Simulation summary

crystal & case & functional & remark & result \\
\hline
subsurface interstitial S under the Al/Co-terminated CoAl(110) surface & 1.5 S atoms/nm², most stable site 2.15 to 4.3 Å deep & r²SCAN+rVV10 on rescaled rev-vdW-DF2 geometries & the same calculation in rev-vdW-DF2 missed its lab check on pure metals; the slab may have a lower magnetic state; magnetic, but relaxed without spin; metastable, as a structure with a displaced host atom lies lower & absorption energy (S taken from gaseous H2S minus H2, negative if exothermic) 5.14 eV; energy relative to S on the surface 7.28 eV \\
subsurface Cl interstitial at the Al-terminated NiAl(100) surface & Cl in its lowest-energy position at 2.15–4.3 Å depth, 1.5 atoms nm⁻² & rev-vdW-DF2 & this method missed its lab check on pure metals; the clean slab may be magnetic; a host atom moved far off its site; metastable, as a structure with a displaced host atom lies over 1 eV lower & absorption energy (Cl taken from gaseous HCl minus ½ H2, negative if exothermic) 5.10 eV \\